Calculated properties

In-Zn-O in the amorphous phase (In:Zn at. ratio 5:1), O atom (bonded to 4 In; 3.95 Å from the defect) at an O vacancy holding two H (charge +2; as one H on metal and a hydroxyl; the missing O was bonded to 3 In; nearest metals In at 1.9 Å, In at 2.2 Å, In at 2.7 Å, In at 3.1 Å and In at 3.3 Å) by r2SCAN (remark: such values missed their lab check; a learned potential made the glass) => quadrupole coupling C_Q of ¹⁷O 0.99 MHz, field-gradient asymmetry η 0.87
amorphous multicomponent oxide with In, Ga and Zn cations in a mole ratio of 1:4:1, O atom (bonded to 3 Ga; 2.79 Å from the defect) at an O vacancy (charge +2; the missing O was bonded to 1 In and 2 Ga; nearest metals Ga at 2.6 Å, In at 2.6 Å, Ga at 2.8 Å, Ga at 3.0 Å and Ga at 3.2 Å) by HSE06 on r²SCAN geometries (remark: such values missed their lab check; a learned potential made the glass) => quadrupole coupling C_Q of ¹⁷O 5.27 MHz
amorphous multicomponent oxide with In, Ga and Zn cations in a mole ratio of 2:3:1, O atom (bonded to 2 Ga and 2 Zn; 3.09 Å from the defect) at interstitial H (charge +1; as a hydroxyl; nearest metals In at 2.5 Å, In at 2.6 Å, In at 2.8 Å, In at 2.9 Å and Ga at 3.1 Å) by r2SCAN (remark: such values missed their lab check; a learned potential made the glass) => quadrupole coupling C_Q of ¹⁷O 3.71 MHz, field-gradient asymmetry η 0.79
In-Ga-O in the amorphous phase (In:Ga at. ratio 1:2), O atom (bonded to 1 In and 2 Ga at 1.82 to 2.30 Å), sample 3, generated by quenching, no defect introduced by r²SCAN with semicore states (remark: such values missed their lab check; a learned potential made the glass) => quadrupole coupling C_Q of ¹⁷O 2.53 MHz
In-Ga-O in the amorphous phase (In:Ga at. ratio 1:5), O atom (bonded to 1 In and 2 Ga; to 3 Ga without the defect; 2.73 Å from the defect) at an O vacancy holding one H (charge +1; as H on metal; the missing O was bonded to 1 In and 2 Ga; nearest metals Ga at 1.8 Å, In at 2.3 Å, Ga at 3.0 Å, Ga at 3.6 Å and Ga at 3.7 Å) by HSE06 on r²SCAN geometries (remark: such values missed their lab check; a learned potential made the glass; includes a lasting rearrangement of the glass; the sign means little, as η is near 1) => quadrupole coupling C_Q of ¹⁷O 5.95 MHz
In-Ga-O in the amorphous phase (In:Ga at. ratio 2:1), O atom (bonded to 2 In and 1 Ga; 2.86 Å from the defect) at interstitial H (charge +1; as a hydroxyl; nearest metals Ga at 2.2 Å, Ga at 2.5 Å, In at 2.7 Å, In at 2.8 Å and Ga at 2.8 Å) by LAK on r²SCAN geometries (remark: such values missed their lab check; a learned potential made the glass) => quadrupole coupling C_Q of ¹⁷O 3.35 MHz
In-Zn-O in the amorphous phase (In:Zn at. ratio 2:1), O atom (bonded to 3 In and 1 Zn; 3.51 Å from the defect) (the higher in coupling of 2 such) at an O vacancy holding one H (charge -1; as H on metal; the missing O was bonded to 3 In; nearest metals In at 1.8 Å, In at 2.1 Å, In at 2.7 Å, In at 3.5 Å and In at 3.6 Å) by HSE06 on r²SCAN geometries (remark: such values missed their lab check; a learned potential made the glass; it may ionize in a larger cell; metals trap two of the electrons, and in HSE06 such forms are almost never as stable as charge +1) => quadrupole coupling C_Q of ¹⁷O 3.41 MHz
amorphous Ga-Zn oxide (Ga:Zn = 5:1), O atom (bonded to 2 Ga and 1 Zn; 2.75 Å from the defect) at an O vacancy holding two H (charge 0; as two H on metals; the missing O was bonded to 3 Ga; nearest metals Ga at 1.7 Å, Ga at 1.9 Å, Ga at 2.0 Å, Ga at 3.2 Å and Zn at 3.2 Å) by r2SCAN (remark: such values missed their lab check; a learned potential made the glass; includes a lasting rearrangement of the glass) => quadrupole coupling C_Q of ¹⁷O -5.45 MHz, field-gradient asymmetry η 0.79
amorphous InGaZnO4 (cooled at 3 K/ps), O atom (bonded to 2 In and 1 Ga; 3.84 Å from the defect) at an O vacancy (charge +2; the missing O was bonded to 1 Ga and 2 Zn; nearest metals Zn at 2.1 Å, Ga at 2.1 Å, Zn at 2.9 Å, In at 2.9 Å and Ga at 3.1 Å) by LAK on r²SCAN geometries (remark: such values missed their lab check; a learned potential made the glass; includes a lasting rearrangement of the glass) => quadrupole coupling C_Q of ¹⁷O 4.31 MHz
Ga-Zn-O in the amorphous phase (Ga:Zn at. ratio 1:2), O atom (bonded to 2 Ga and 1 Zn; 2.99 Å from the defect) at interstitial H (charge -1; as H on metal; nearest metals Zn at 1.6 Å, Zn at 1.7 Å, Ga at 2.7 Å, Zn at 3.0 Å and Ga at 3.5 Å) by LAK on r²SCAN geometries (remark: such values missed their lab check; a learned potential made the glass; usually not the lowest form at this charge; includes a lasting rearrangement of the glass) => quadrupole coupling C_Q of ¹⁷O 4.83 MHz
Ga-Zn-O in the amorphous phase (Ga:Zn at. ratio 2:1), O atom (bonded to 2 Ga and 1 Zn at 1.82 to 1.88 Å), sample 7, generated by quenching, no defect introduced by r²SCAN with semicore states (remark: such values missed their lab check; a learned potential made the glass) => quadrupole coupling C_Q of ¹⁷O 4.60 MHz
amorphous In-Ga-Zn oxide (In:Ga:Zn = 1:2:1), O atom (bonded to 2 Ga and 2 Zn; 3.30 Å from the defect) at an O vacancy (charge 0; the missing O was bonded to 2 Ga and 1 Zn; nearest metals Zn at 1.6 Å, Ga at 1.7 Å, Ga at 2.3 Å, Ga at 2.8 Å and Zn at 3.7 Å) by HSE06 on r²SCAN geometries (remark: such values missed their lab check; a learned potential made the glass) => quadrupole coupling C_Q of ¹⁷O 3.59 MHz
amorphous In-Ga oxide (In:Ga = 1:1), O atom (bonded to 4 In; 3.26 Å from the defect) at interstitial H (charge -1; as H on metal; nearest metals In at 1.8 Å, In at 2.1 Å, In at 3.1 Å, Ga at 3.3 Å and Ga at 3.3 Å) by r2SCAN (remark: such values missed their lab check; a learned potential made the glass; usually not the lowest form at this charge; includes a lasting rearrangement of the glass) => quadrupole coupling C_Q of ¹⁷O 2.00 MHz, field-gradient asymmetry η 0.79
amorphous multicomponent oxide with In, Ga and Zn cations in a mole ratio of 3:2:1, O atom (bonded to 2 In, 1 Ga and 1 Zn at 1.98 to 2.25 Å), sample 5, generated by quenching, no defect introduced by r²SCAN with semicore states (remark: such values missed their lab check; a learned potential made the glass; the sign means little, as η is near 1) => quadrupole coupling C_Q of ¹⁷O -1.95 MHz
In-Zn-O in the amorphous phase (In:Zn at. ratio 1:2), O atom (bonded to 2 In and 2 Zn; 2.72 Å from the defect) at interstitial H (charge -1; as H on metal; nearest metals In at 1.9 Å, Zn at 2.0 Å, In at 2.2 Å, In at 3.2 Å and In at 3.2 Å) by LAK on r²SCAN geometries (remark: such values missed their lab check; a learned potential made the glass; usually not the lowest form at this charge) => quadrupole coupling C_Q of ¹⁷O 2.62 MHz
Ga-Zn-O in the amorphous phase (Ga:Zn at. ratio 1:1), O atom (bonded to 2 Ga and 2 Zn; 3.57 Å from the defect) at an O vacancy with one H 2.5 Å away (charge -1; as H on metal; the missing O was bonded to 1 Ga and 2 Zn; the metals nearest to the vacant site are Ga at 1.6 Å, Zn at 1.7 Å, Zn at 2.2 Å, Ga at 2.9 Å and Ga at 3.3 Å) by r2SCAN (remark: such values missed their lab check; a learned potential made the glass; metals trap two of the electrons) => quadrupole coupling C_Q of ¹⁷O -3.18 MHz, field-gradient asymmetry η 0.29